Computed values

Within SevenNet-0+D3(BJ) (machine-learned potential), W2MoS3Se3 [Cm] is found to have an arithmetic mean of the Voigt and Reuss shear moduli of 22.68 GPa, a polycrystalline Young's modulus (Hill) of 60.36 GPa and a Poisson's ratio νH in the Hill approximation of 0.331.

Within PBE0@PBE, a (0001)-oriented beta-Si3N4 surface [P63/m] (4.4 Å film) is found to have an IP of 7.13 eV.

Within r2SCAN+rVV10, a (110)-oriented CoRu surface [P4/mmm] (7.2 Å film) (remark: doubtful) is found to have a WF of 4.71 eV.

Within DFT-PBEsol, the (11-20) surface of In4NPAs2 [R3m] (6.1 Å film) is found to have an IP of 5.02 eV.

Within DFT-PBE, a mercury atom occupying a gallium lattice site (Hg_{Ga}) (site 2 of 3) in ordered In0.25Ga0.75Sb [R3m] (1 in 12) (remark: doubtful: it includes the strain energy of another functional's geometry) is found to have a substitution energy of 0.87 eV.

Within SCAN, a boron atom occupying a carbon lattice site (B_{C}) (site 1 of 2) in epsilon-Fe2N-type W2C (1 in 9) is found to have a near-Fermi-level density of states (DOS, window half-width ≈ 0.4 eV) of 0.509 states/eV per atom.

A neutral hydrogen interstitial (H_{i}) in YNi2Ge2 [I4/mmm] (25-atom cell, from the pure elements) was studied in DFT-PBE, where its formation energy equals 0.26 eV.

ordered Sc3Mg0.5Cd0.5C [Fm-3m] was studied in SCAN (remark: doubtful: it includes the strain energy of another functional's geometry), where its Sc3CdC–Sc3MgC mixing energy (Pm-3m endmembers as reference) equals 11.46 meV per atom.

a (100)-oriented In2AlP2As surface [Imm2] (4.2 Å film) was studied in DFT-PBE, where its average nearest-neighbor distance equals 2.412 Å, its film thickness (nucleus to nucleus) equals 2.902 Å and its minimum nearest-neighbour distance equals 2.344 Å.

An indium atom occupying a boron lattice site (In_{B}) (site 1 of 3) in B3Al4NAs6 [Cm] (1 in 9) was studied in hybrid DFT (HSE06), where its calculated widest DOS gap near the Fermi level EF equals 0.695 eV and its calculated energy gap between occupied and unoccupied states equals 0.695 eV.

Within DFT (r2SCAN), a neutral Ir interstitial in ScIrAs [P31m] (27-atom cell) is found to have a near-Fermi-level density of states (DOS, window half-width ≈ 0.4 eV) of 0.406 states/eV per atom.

Within DFT-PBEsol, a neutral gallium monovacancy (V_{Ga}) in Al2GaAs3 [Cc] (36-atom cell) is found to have an average outward movement of the atoms coordinating the defect site of -0.215 Å and a largest host-atom relaxation distance of 0.296 Å.